Calculated properties

| formula | case | method | remark | N 1s XPS peak position on a binding-energy scale zeroed at the adsorbate-free surface's vacuum level and calibrated with one measured line [eV] | E_B(N 1s) − E_B(substrate N 1s) [eV] | initial-state N 1s chemical shift referenced to the substrate signal [eV] | relaxation contribution to the N 1s chemical shift with respect to the substrate peak [eV] |
|---|---|---|---|---|---|---|---|
| β-Si3N4(0001) with 6.0 NH2 and 6.0 NH per nm² | surface N atom (bonded to 2 H and Si, and to Hf of the adsorbate; 0.1 Å above the adsorbate-free surface's top heavy atom) beside the adsorbed product of the step N-Hf(NEtMe)3* + NH3 → N-Hf(NH2)(NEtMe)2* + HNEtMe (earlier: Hf(NEtMe)4 binds at N-H and loses NEtMe as HNEtMe), coverage 0.67 per nm² | r2SCAN ΔSCF on r2SCAN+rVV10 geometries | its lab check passed, but had no case like this; the product may have lower forms | 402.62 | 2.20 | 1.46 | 0.74 |